Relaxed structures from a DFT study of a Si vacancy near the interface of Si3N4 on Si(111)

They can include metastable forms and reference structures, such as a clean host or a free molecule. Learned potentials proposed many of the starting structures, and made any amorphous part.

A periodic cell (H25N83Si171), relaxed in r2SCAN:
279
Lattice="11.5491 0 0 0 13.3358 0 -0.9832 0.6514 26.3475" pbc="T T T"
Si 7.428 6.506 0.442
Si 1.613 3.4 0.487
Si 11.138 6.684 0.457
Si 3.612 6.933 0.548
Si 11.233 0.324 0.74
Si 5.274 3.605 0.694
Si 1.788 10.187 0.66
Si 5.688 10.215 0.716
Si 3.497 0.199 0.78
Si 9.324 10.255 0.925
Si 9.345 3.393 1.005
Si 7.496 0.199 1.155
Si 1.642 5.702 1.179
Si 11.316 9.009 1.262
Si 7.479 8.868 1.388
Si 5.439 5.77 1.517
Si 3.687 9.113 1.463
Si 1.581 12.408 1.503
Si 3.484 2.399 1.579
Si 7.258 2.493 1.617
Si 9.321 5.673 1.597
Si 5.471 12.42 1.551
Si 11.33 2.428 1.727
Si 9.439 12.438 1.812
Si 1.674 5.731 3.675
Si 11.328 9.058 3.721
Si 7.453 9.024 3.793
Si 3.639 9.111 3.836
Si 3.559 2.431 3.926
Si 9.354 5.75 3.946
Si 5.513 5.786 3.89
Si 1.639 12.443 3.881
Si 5.49 12.456 3.898
Si 11.314 2.425 4.042
Si 7.384 2.462 3.96
Si 9.431 12.435 4.092
Si 1.695 7.952 4.539
Si 3.568 4.661 4.65
Si 9.402 7.994 4.621
Si 7.425 11.294 4.609
Si 5.482 1.332 4.738
Si 7.413 4.667 4.742
Si 11.325 4.671 4.682
Si 5.527 7.999 4.677
Si 3.578 11.34 4.662
Si 11.338 11.257 4.696
Si 1.678 1.304 4.778
Si 9.334 1.352 4.762
Si 1.697 7.975 6.931
Si 3.59 4.657 7.045
Si 5.516 8.021 7.03
Si 9.385 8.004 6.983
Si -0.226 11.338 7.035
Si 7.417 11.342 6.984
Si 3.597 11.394 7.029
Si 1.69 1.344 7.133
Si 9.342 1.345 7.113
Si 5.51 1.357 7.097
Si -0.239 4.664 7.061
Si 7.434 4.669 7.099
Si 1.698 10.212 7.722
Si 9.358 10.239 7.715
Si -0.232 6.895 7.769
Si 3.604 6.875 7.8
Si 7.441 6.91 7.791
Si 5.5 10.254 7.807
Si -0.258 0.245 7.866
Si 7.409 0.217 7.887
Si 3.615 0.27 7.949
Si 1.675 3.572 7.924
Si 5.514 3.568 7.928
Si 9.364 3.557 7.898
Si 1.703 10.263 10.038
Si 9.361 10.266 10.037
Si -0.232 6.906 10.116
Si 7.436 6.924 10.136
Si -0.245 0.296 10.239
Si 3.619 6.862 10.162
Si 5.494 10.276 10.165
Si 3.634 0.362 10.343
Si 9.358 3.536 10.281
Si 1.673 3.613 10.326
Si 5.55 3.592 10.338
Si 7.404 13.556 10.283
Si -0.245 9.163 10.721
Si 3.564 9.099 10.829
Si 7.454 9.156 10.834
Si 9.36 5.809 10.881
Si 9.38 12.445 10.902
Si 1.71 12.478 10.882
Si 1.676 5.86 11.047
Si 5.558 5.829 11.093
Si 5.47 12.444 11.138
Si 7.446 2.414 11.202
Si -0.26 2.513 11.178
Si 3.612 2.633 11.274
Si -0.284 9.126 13.004
Si 3.458 9.111 13.138
Si 7.419 9.138 13.145
Si 9.35 5.835 13.198
Si 9.391 12.388 13.223
Si 1.674 12.481 13.198
Si 1.863 5.876 13.412
Si 5.56 5.842 13.496
Si -0.272 2.6 13.62
Si 5.402 12.341 13.554
Si 7.464 2.301 13.675
Si 3.599 2.692 13.777
Si 9.369 8.074 13.88
Si -0.188 11.29 13.905
Si 5.426 8.162 13.97
Si 7.462 11.293 14.038
Si 1.673 1.342 14.106
Si 1.528 8.093 14.072
Si -0.184 5.072 14.211
Si 3.386 11.169 14.182
Si 9.558 1.099 14.336
Si 7.601 4.638 14.343
Si 5.319 1.193 14.404
N 3.496 3.434 15.421
H 7.65 11.067 15.502
N 9.682 8.237 15.598
N 5.421 8.772 15.588
N 0.163 11.234 15.642
N 1.931 1.137 15.806
H 7.138 1.998 15.794
N -0.538 5.875 15.824
N 1.037 8.441 15.797
N 3.004 10.476 15.817
N 9.86 13.575 15.879
N 8.083 4.789 16.024
H 9.373 9.126 15.983
N 4.81 1.025 16.143
H 6.198 8.452 16.162
Si 3.314 1.936 16.35
Si -0.422 7.621 16.315
Si 1.339 10.109 16.331
H 1.447 0.512 16.45
Si 9.717 4.991 16.624
Si 4.313 9.591 16.607
H -0.318 3.146 16.657
Si -0.586 12.38 16.687
N 7.196 2.154 16.801
N 10.253 3.36 16.82
Si 3.958 4.203 17.004
Si 7.081 3.863 17.197
Si 8.772 13.333 17.211
N 5.556 4.463 17.282
N 7.073 12.956 17.307
Si 5.978 1.07 17.411
H 3.26 7.612 17.425
H 1.977 5.433 17.5
H 8.191 7.819 17.534
H 3.514 12.395 17.585
N 3.677 8.486 17.735
N 5.225 10.556 17.687
N 9.668 11.871 17.668
N 3.219 2.762 17.828
N 2.932 5.398 17.848
N 0.612 13.015 17.811
N 10.841 8.132 18.049
N 1.005 10.372 18.035
Si 6.624 11.466 18.064
N 9.584 5.771 18.157
H 0.275 0.518 18.276
Si 9.617 2.69 18.258
N 9.391 1.014 18.444
Si 9.281 7.395 18.403
N 7.861 10.323 18.543
N 3.22 12.136 18.523
N 8.131 3.581 18.609
Si 1.556 11.903 18.742
H 10.137 5.349 18.895
N 5.139 1.397 19.026
Si 0.092 9.308 19.044
H 0.139 3.502 19.116
Si 9.252 11.185 19.146
Si 4.444 8.346 19.249
Si 4.455 11.128 19.184
Si 3.754 2.514 19.405
N -0.619 2.891 19.392
N 6.135 8.09 19.354
N 5.889 12.033 19.506
H 7.337 1.04 19.555
Si 3.074 5.511 19.58
Si 7.355 9.219 19.687
H 1.653 1.641 19.916
Si 8.698 0.64 19.951
N 3.692 7.057 20.026
N 8.479 7.737 19.996
N 10.354 10.129 20.012
Si 7.769 4.155 20.145
N 4.058 4.124 20.181
N 6.572 5.386 20.229
N 4.126 9.763 20.245
Si 5.576 13.552 20.192
N 8.602 12.3 20.322
N 1.52 6.045 20.443
Si 6.821 6.978 20.45
N 1.187 8.948 20.354
N 2.447 1.936 20.479
N 1.519 11.92 20.47
Si 2.217 7.616 20.771
H 9.082 7.832 20.822
N 9.258 4.497 20.918
Si 10.366 3.142 20.968
N 9.171 1.8 21.154
N 6.757 3.219 21.213
Si 5.476 4.384 21.177
N 7.212 9.902 21.223
N 4.374 12.916 21.292
Si 1.372 10.432 21.38
N 6.568 0.637 21.582
Si 2.776 12.457 21.65
N 0.31 3.881 21.75
Si 7.75 11.517 21.722
Si 0.659 5.537 21.833
Si 10.219 10.074 21.789
Si 7.605 1.952 21.968
Si 3.784 9.587 22.017
N 6.523 7.32 22.123
Si 2.083 1.917 22.196
N 2.77 8.172 22.324
N 2.754 10.868 22.35
Si 9.423 5.017 22.506
N -0.838 6.184 22.485
Si 6.613 8.937 22.549
N 0.157 10.401 22.522
N 9.13 11.14 22.611
Si 5.5 13.113 22.59
N 5.168 4.965 22.833
N 9.611 8.668 22.752
N 2.422 13.635 22.785
H 2.615 5.454 23.011
N 6.541 11.862 23.015
N 5.088 9.512 23.061
N 0.615 1.917 23.188
N 3.343 2.662 23.226
N 1.693 5.841 23.215
N 8.049 5.486 23.308
N 9.957 3.619 23.415
Si 6.446 6.081 23.37
Si 0.107 3.524 23.471
Si 10.496 7.445 23.629
N 7.816 1.906 23.665
Si 1.989 7.498 23.733
Si 8.914 9.888 23.797
Si 3.304 1.056 24.033
Si 4.385 3.836 23.982
N 4.971 13.892 24.027
N 0.446 8.17 24.108
N 7.294 9.499 24.086
Si 5.947 10.621 24.072
Si 0.209 9.91 24.18
Si 6.363 1.53 24.561
Si 9.127 2.672 24.59
Si 0.596 1.717 24.899
N 5.603 2.988 24.86
H 3.926 7.881 24.942
N 10.187 10.127 24.908
Si 8.351 5.692 24.99
H 2.054 11.14 24.976
N 6.723 6.435 25.139
N 9.687 6.859 25.115
N 2.961 7.638 25.145
N 0.642 3.495 25.154
H 6.283 3.667 25.201
H 4.958 12.239 25.205
H 3.296 5.513 25.305
N 1.143 10.809 25.269
H 10.15 11.057 25.309
N 2.171 1 25.39
N 10.358 1.476 25.358
N 3.858 4.673 25.374
N 5.057 11.235 25.371
N 8.534 4.034 25.602
H 7.684 13.346 25.613
H 8.159 11.296 25.833
N 7.081 0.782 25.87

A periodic cell (H25N83Si171), relaxed in r2SCAN:
279
Lattice="11.5491 0 0 0 13.3358 0 -0.9832 0.6514 26.3475" pbc="T T T"
Si 7.426 6.502 0.447
Si 1.612 3.392 0.49
Si 11.143 6.678 0.454
Si 3.613 6.921 0.556
Si 11.23 0.308 0.715
Si 5.275 3.594 0.689
Si 1.793 10.171 0.677
Si 5.682 10.206 0.721
Si 3.493 0.189 0.773
Si 9.314 10.218 0.938
Si 9.342 3.386 0.991
Si 7.497 0.179 1.137
Si 1.641 5.685 1.179
Si 11.316 8.98 1.261
Si 7.457 8.842 1.401
Si 5.438 5.753 1.516
Si 3.686 9.088 1.478
Si 1.576 12.386 1.486
Si 3.485 2.382 1.571
Si 7.256 2.469 1.597
Si 9.32 5.66 1.587
Si 5.467 12.402 1.554
Si 11.32 2.403 1.711
Si 9.434 12.407 1.796
Si 1.663 5.661 3.666
Si 11.308 8.963 3.709
Si 7.41 8.946 3.813
Si 3.62 9.034 3.845
Si 3.551 2.362 3.916
Si 7.37 2.389 3.937
Si 5.498 5.722 3.882
Si 9.338 5.681 3.929
Si 1.622 12.356 3.858
Si 5.473 12.382 3.899
Si 11.296 2.347 4.022
Si 9.411 12.35 4.08
Si 1.679 7.867 4.546
Si 3.559 4.593 4.633
Si 9.37 7.917 4.614
Si 7.402 11.21 4.622
Si 1.665 1.212 4.728
Si 5.472 1.256 4.721
Si 9.313 1.268 4.738
Si 7.398 4.592 4.712
Si 11.305 4.595 4.651
Si 5.482 7.91 4.719
Si 11.318 11.152 4.66
Si 3.56 11.258 4.658
Si 1.672 7.848 6.945
Si 3.579 4.545 7.02
Si 11.281 4.555 7.02
Si 9.328 7.89 6.971
Si -0.252 11.171 6.99
Si 7.384 11.214 7.004
Si 3.575 11.27 7.027
Si 1.671 1.194 7.066
Si 5.497 1.244 7.073
Si 9.317 1.223 7.083
Si 7.41 4.564 7.058
Si 5.436 7.882 7.088
Si -0.282 6.786 7.73
Si 1.679 10.08 7.731
Si 9.329 10.108 7.731
Si 1.657 3.426 7.797
Si 9.334 3.445 7.848
Si 7.389 6.79 7.787
Si 5.459 10.121 7.841
Si -0.281 13.405 7.754
Si 5.507 3.454 7.889
Si 3.517 6.71 7.913
Si 7.388 13.432 7.876
Si 3.601 13.484 7.909
Si 1.665 3.351 10.149
Si -0.331 6.758 10.065
Si 7.319 6.774 10.126
Si 1.682 10.096 10.056
Si 9.319 10.085 10.064
Si -0.271 13.349 10.091
Si 9.335 3.399 10.219
Si 5.435 10.101 10.21
Si 5.542 3.451 10.282
Si 3.474 6.611 10.342
Si 7.386 13.412 10.271
Si 3.624 13.567 10.291
Si 9.265 5.691 10.835
Si -0.264 9.006 10.757
Si 1.717 12.326 10.846
Si -0.271 2.206 10.881
Si 3.494 8.89 10.902
Si 7.403 8.987 10.866
Si 9.35 12.27 10.884
Si 1.386 5.489 11.045
Si 5.512 5.646 11.148
Si 5.441 12.308 11.124
Si 7.44 2.283 11.172
Si 3.616 2.494 11.208
Si 0.109 4.612 13.019
Si 9.49 5.748 13.148
Si -0.262 9.097 13.057
Si -0.136 2.244 13.228
Si 3.468 8.894 13.223
Si 7.359 8.952 13.189
Si 9.394 12.266 13.214
Si 1.77 12.444 13.167
Si 5.546 5.446 13.547
Si 5.408 12.304 13.54
Si 7.561 2.252 13.654
Si 3.845 2.981 13.766
Si 9.402 8.02 13.902
Si -0.12 11.312 13.921
Si 1.93 1.37 13.981
Si 7.443 11.167 14.026
Si 5.41 7.873 14.056
Si 3.421 11.054 14.155
Si 9.588 1.018 14.253
Si 7.743 4.608 14.298
Si 1.474 8.09 14.3
Si 5.36 1.228 14.38
Si 0.691 5.937 14.701
N 3.507 3.546 15.457
H 7.619 10.998 15.505
N 9.637 8.299 15.63
N 5.374 8.609 15.644
N 1.953 1.246 15.718
N 0.231 11.369 15.659
H 7.124 2.094 15.771
N 3.047 10.504 15.836
N 0.991 8.64 15.941
N 9.897 13.645 15.859
N 8.176 4.856 16.002
N -0.406 6.153 16.012
H 9.132 9.11 15.975
N 4.823 1.103 16.122
H 1.525 0.524 16.29
Si 3.324 2.033 16.328
H 6.093 8.245 16.269
Si 1.379 10.265 16.399
Si -0.469 7.883 16.465
H -0.218 3.247 16.631
Si 9.795 5.112 16.629
Si 4.337 9.582 16.623
Si -0.546 12.489 16.704
N 7.216 2.234 16.78
N 10.366 3.497 16.817
Si 4.006 4.277 17.032
Si 7.138 3.949 17.177
Si 8.793 13.416 17.187
N 5.61 4.547 17.289
N 7.095 13.023 17.286
Si 5.995 1.145 17.391
H 3.261 7.658 17.49
H 2.006 5.451 17.556
H 8.169 7.889 17.586
H 3.536 12.477 17.598
N 5.257 10.584 17.672
N 9.699 11.962 17.675
N 3.242 2.825 17.833
N 3.658 8.545 17.791
N 0.663 13.131 17.814
N 2.969 5.469 17.877
Si 6.648 11.523 18.043
N 10.777 8.306 18.142
N 1.004 10.507 18.088
H 0.41 0.697 18.207
Si 9.68 2.783 18.23
N 9.604 5.874 18.173
N 9.415 1.109 18.412
Si 9.261 7.482 18.46
N 3.246 12.196 18.531
N 8.188 3.666 18.587
N 7.891 10.393 18.552
Si 1.577 12.022 18.777
H 10.11 5.426 18.93
N 5.162 1.456 19.019
H 0.173 3.591 19.134
Si 0.096 9.444 19.106
Si 4.478 11.176 19.17
Si 9.271 11.277 19.155
Si 4.457 8.406 19.285
Si 3.777 2.568 19.406
N -0.574 2.956 19.388
N 6.15 8.158 19.373
H 7.363 1.13 19.542
N 5.906 12.091 19.48
Si 3.101 5.574 19.612
Si 7.363 9.299 19.704
Si 8.725 0.723 19.925
H 1.648 1.774 19.91
N 8.483 7.813 20.042
Si 7.8 4.214 20.13
N 3.715 7.117 20.069
N 10.374 10.256 20.06
N 4.085 4.179 20.189
N 6.604 5.448 20.238
Si 5.596 13.604 20.179
N 4.146 9.831 20.261
N 8.615 12.387 20.325
N 1.203 9.031 20.381
N 2.465 1.99 20.477
N 1.532 6.114 20.451
Si 6.834 7.043 20.47
N 1.54 12.004 20.499
Si 2.226 7.685 20.79
N 9.287 4.555 20.908
H 9.083 7.915 20.87
Si 10.392 3.199 20.963
N 9.201 1.861 21.143
N 6.787 3.268 21.193
Si 5.508 4.435 21.176
N 7.228 9.98 21.238
N 4.399 12.975 21.284
Si 1.391 10.513 21.41
N 6.594 0.681 21.569
Si 7.766 11.601 21.735
Si 2.805 12.52 21.656
N 0.331 3.939 21.751
Si 0.669 5.597 21.837
Si 10.235 10.17 21.821
Si 7.631 2 21.954
Si 3.799 9.649 22.032
N 6.537 7.381 22.139
Si 2.104 1.965 22.193
N 2.778 8.238 22.344
N 2.78 10.936 22.367
Si 9.44 5.066 22.501
N -0.832 6.245 22.479
Si 6.632 9.001 22.559
N 0.176 10.479 22.552
N 9.138 11.223 22.639
Si 5.516 13.172 22.586
N 5.19 5.008 22.831
N 9.627 8.744 22.764
N 2.448 13.692 22.786
H 2.617 5.495 23.027
N 6.551 11.925 23.031
N 5.105 9.568 23.069
N 0.629 1.957 23.171
N 3.358 2.712 23.227
N 1.697 5.892 23.223
N 8.061 5.523 23.3
N 9.975 3.664 23.407
Si 6.462 6.127 23.372
Si 0.125 3.563 23.468
Si 10.5 7.499 23.629
N 7.836 1.94 23.652
Si 1.997 7.546 23.745
Si 8.924 9.958 23.816
N 4.986 0.609 24.022
Si 3.32 1.106 24.036
Si 4.408 3.876 23.977
N 0.451 8.216 24.113
N 7.307 9.557 24.097
Si 5.957 10.677 24.082
Si 0.224 9.954 24.197
Si 6.385 1.567 24.555
Si 9.148 2.701 24.574
N 5.635 3.032 24.85
Si 0.605 1.738 24.882
N 10.203 10.185 24.924
Si 8.363 5.715 24.984
H 3.934 7.898 24.962
H 2.086 11.148 25.012
N 6.734 6.457 25.138
N 9.695 6.885 25.107
N 0.649 3.514 25.151
H 6.315 3.714 25.185
N 2.966 7.657 25.157
H 4.951 12.27 25.238
N 10.371 1.487 25.336
H 3.279 5.512 25.315
N 1.171 10.818 25.294
H 10.173 11.11 25.338
N 2.177 1.022 25.382
N 3.865 4.689 25.374
N 5.057 11.265 25.385
N 8.546 4.053 25.589
H 7.678 13.343 25.58
H 8.133 11.252 25.847
N 7.093 0.788 25.853

A periodic cell (H25N83Si171, charge +1, net moment 1 μB), relaxed in r2SCAN:
279
Lattice="11.5491 0 0 0 13.3358 0 -0.9832 0.6514 26.3475" pbc="T T T"
Si 7.427 6.504 0.437
Si 1.612 3.4 0.482
Si 11.137 6.683 0.452
Si 3.611 6.933 0.544
Si 11.23 0.323 0.732
Si 5.272 3.604 0.687
Si 1.787 10.187 0.654
Si 5.685 10.216 0.712
Si 3.493 0.199 0.773
Si 9.322 10.252 0.919
Si 9.345 3.389 0.997
Si 7.493 0.196 1.15
Si 1.642 5.702 1.172
Si 11.315 9.008 1.249
Si 7.477 8.866 1.377
Si 5.437 5.77 1.51
Si 3.686 9.113 1.457
Si 1.579 12.407 1.496
Si 5.468 12.42 1.546
Si 3.483 2.398 1.571
Si 7.256 2.491 1.607
Si 9.321 5.669 1.59
Si 11.33 2.426 1.719
Si 9.438 12.436 1.803
Si 1.674 5.728 3.666
Si 11.33 9.055 3.71
Si 7.451 9.021 3.781
Si 3.639 9.11 3.829
Si 3.559 2.428 3.918
Si 7.384 2.457 3.95
Si 9.354 5.744 3.937
Si 5.512 5.782 3.882
Si 1.639 12.439 3.873
Si 5.489 12.453 3.892
Si 11.314 2.419 4.033
Si 9.431 12.43 4.083
Si 1.697 7.949 4.529
Si 3.568 4.658 4.64
Si 9.403 7.991 4.603
Si 7.425 11.289 4.6
Si 5.483 1.329 4.728
Si 7.413 4.661 4.729
Si 11.326 4.666 4.668
Si 5.527 7.995 4.666
Si 3.578 11.338 4.655
Si 11.339 11.253 4.688
Si 1.68 1.299 4.767
Si 9.334 1.346 4.752
Si 1.702 7.972 6.922
Si -0.239 4.657 7.046
Si 3.592 4.651 7.036
Si 5.517 8.016 7.018
Si 9.384 8.003 6.962
Si -0.223 11.333 7.027
Si 7.417 11.336 6.975
Si 3.599 11.391 7.022
Si 1.69 1.336 7.122
Si 9.343 1.337 7.102
Si 5.512 1.35 7.086
Si 7.436 4.662 7.084
Si -0.234 6.891 7.742
Si 1.701 10.208 7.715
Si 9.361 10.234 7.705
Si 3.609 6.868 7.793
Si 7.445 6.904 7.769
Si 5.501 10.248 7.799
Si -0.256 0.241 7.858
Si 7.411 0.21 7.878
Si 3.618 0.268 7.941
Si 1.675 3.563 7.907
Si 5.517 3.562 7.914
Si 9.365 3.551 7.883
Si 1.711 10.264 10.031
Si 9.362 10.26 10.026
Si -0.245 6.91 10.083
Si 7.448 6.921 10.11
Si -0.244 0.288 10.23
Si 3.635 6.862 10.159
Si 5.495 10.272 10.157
Si 3.637 0.359 10.337
Si 9.358 3.526 10.264
Si 1.668 3.593 10.307
Si 5.56 3.579 10.324
Si 7.404 13.546 10.272
Si -0.236 9.162 10.712
Si 3.568 9.096 10.83
Si 7.456 9.148 10.823
Si 9.365 5.799 10.865
Si 9.383 12.438 10.897
Si 1.713 12.478 10.88
Si 1.675 5.848 10.983
Si 5.581 5.815 11.073
Si 5.473 12.438 11.136
Si 7.454 2.404 11.195
Si -0.264 2.506 11.172
Si 3.617 2.636 11.261
Si -0.297 9.133 12.991
Si 3.465 9.107 13.138
Si 7.424 9.135 13.132
Si 9.333 5.846 13.18
Si 9.386 12.375 13.215
Si 1.678 12.478 13.195
Si 1.633 5.956 13.324
Si 5.759 5.885 13.464
Si 5.405 12.332 13.55
Si -0.283 2.585 13.611
Si 7.466 2.284 13.663
Si 3.595 2.672 13.768
Si 9.37 8.079 13.884
Si -0.182 11.295 13.912
Si 5.433 8.173 13.991
Si 7.463 11.285 14.044
Si 1.668 1.337 14.112
Si 1.531 8.131 14.097
Si -0.255 5.049 14.241
Si 3.389 11.167 14.188
Si 9.557 1.084 14.343
Si 5.323 1.181 14.402
Si 7.647 4.619 14.355
N 3.503 3.449 15.398
H 7.656 11.052 15.506
N 9.68 8.247 15.595
N 5.43 8.779 15.599
N 0.164 11.239 15.643
N 1.931 1.148 15.808
H 7.123 2.006 15.79
N -0.555 5.876 15.837
N 1.029 8.449 15.802
N 3.002 10.472 15.816
N 9.857 13.572 15.881
N 8.1 4.782 16.031
H 9.357 9.126 15.989
N 4.809 1.031 16.133
H 6.212 8.474 16.175
Si 3.318 1.95 16.34
Si -0.432 7.628 16.326
Si 1.337 10.119 16.342
H 1.446 0.533 16.464
Si 4.311 9.594 16.618
H -0.298 3.158 16.703
Si 9.722 4.986 16.66
Si -0.587 12.381 16.695
N 7.19 2.157 16.797
N 10.265 3.355 16.832
Si 3.962 4.219 16.999
Si 7.081 3.863 17.2
Si 8.767 13.329 17.213
N 5.562 4.48 17.262
N 7.068 12.955 17.297
Si 5.975 1.07 17.411
H 3.26 7.608 17.43
H 1.974 5.421 17.502
H 8.202 7.814 17.535
H 3.512 12.401 17.586
N 3.672 8.486 17.736
N 5.22 10.56 17.689
N 9.664 11.868 17.668
N 3.228 2.777 17.813
N 2.933 5.411 17.838
N 0.612 13.024 17.81
N 10.838 8.136 18.047
N 0.999 10.38 18.037
Si 6.621 11.467 18.066
N 9.588 5.771 18.183
H 0.261 0.518 18.283
Si 9.618 2.683 18.268
N 9.385 1.009 18.445
Si 9.282 7.396 18.42
N 7.857 10.323 18.54
N 3.216 12.139 18.522
N 8.13 3.58 18.608
Si 1.554 11.909 18.747
N 5.131 1.399 19.017
H 10.058 5.32 18.961
Si 0.089 9.311 19.048
H 0.133 3.497 19.134
Si 9.247 11.183 19.148
Si 4.451 11.134 19.19
Si 4.442 8.35 19.252
Si 3.75 2.522 19.398
N -0.623 2.881 19.404
N 6.133 8.091 19.35
H 7.329 1.035 19.548
N 5.887 12.039 19.503
Si 3.072 5.517 19.578
Si 7.349 9.221 19.688
H 1.662 1.611 19.91
Si 8.689 0.637 19.954
N 3.691 7.06 20.025
N 8.476 7.741 20.002
N 10.35 10.128 20.012
Si 7.764 4.154 20.147
N 4.056 4.128 20.172
N 6.57 5.387 20.225
N 4.123 9.767 20.245
Si 5.57 13.557 20.189
N 8.596 12.298 20.322
N 1.519 6.047 20.438
Si 6.814 6.979 20.45
N 1.186 8.951 20.351
N 2.445 1.944 20.468
N 1.512 11.923 20.47
Si 2.215 7.618 20.771
H 9.073 7.838 20.832
N 9.257 4.497 20.912
Si 10.361 3.136 20.982
N 9.16 1.798 21.153
N 6.75 3.22 21.21
Si 5.472 4.387 21.175
N 7.207 9.903 21.223
N 4.369 12.913 21.285
Si 1.369 10.434 21.381
N 6.559 0.64 21.578
Si 2.771 12.459 21.649
N 0.313 3.882 21.747
Si 7.746 11.516 21.724
Si 0.659 5.538 21.829
Si 10.215 10.074 21.79
Si 7.596 1.953 21.967
Si 3.779 9.59 22.02
N 6.517 7.321 22.121
Si 2.078 1.925 22.188
N 2.767 8.176 22.323
N 2.749 10.871 22.349
Si 9.42 5.02 22.5
N -0.84 6.185 22.48
Si 6.608 8.938 22.549
N 0.153 10.401 22.521
N 9.126 11.139 22.611
Si 5.493 13.113 22.586
N 5.164 4.966 22.829
N 9.607 8.667 22.75
N 2.417 13.643 22.776
H 2.613 5.456 23.008
N 6.537 11.865 23.013
N 5.084 9.515 23.062
N 0.609 1.918 23.182
N 3.338 2.668 23.22
N 1.691 5.843 23.212
N 8.046 5.487 23.302
N 9.954 3.614 23.399
Si 6.443 6.082 23.367
Si 0.105 3.527 23.468
Si 10.494 7.445 23.626
N 7.809 1.906 23.663
Si 1.986 7.5 23.732
Si 8.91 9.887 23.797
Si 3.298 1.06 24.026
Si 4.38 3.838 23.978
N 4.964 13.894 24.021
N 0.443 8.171 24.107
N 7.29 9.5 24.086
Si 5.944 10.624 24.071
Si 0.207 9.91 24.179
Si 6.356 1.529 24.559
Si 9.124 2.67 24.581
Si 0.591 1.716 24.892
N 5.598 2.989 24.858
H 3.924 7.887 24.938
N 10.185 10.129 24.908
Si 8.35 5.692 24.984
H 2.053 11.142 24.97
N 6.722 6.434 25.136
N 9.685 6.858 25.111
N 2.959 7.639 25.143
N 0.636 3.496 25.15
H 6.279 3.668 25.195
H 4.951 12.242 25.201
H 3.296 5.518 25.301
N 1.143 10.809 25.266
H 10.148 11.064 25.297
N 2.166 1.001 25.383
N 10.354 1.474 25.351
N 3.854 4.676 25.369
N 5.053 11.239 25.369
N 8.537 4.034 25.594
H 7.677 13.341 25.605
H 8.156 11.296 25.827
N 7.075 0.777 25.865
